First-principles data

ordered Hf0.5Ti0.5O2 in I-4m2, (001) biaxial strain, ε = +1.2% by GW (G0W0@PBE) -> calculated band gap 3.84 eV [expt.: Hf0.5Ti0.5O2 (orthorhombic, Pbcn): optical gap 3.42 eV (film, as deposited, indirect allowed transition, XPS Hf:Ti 0.48:0.52, optical absorption)]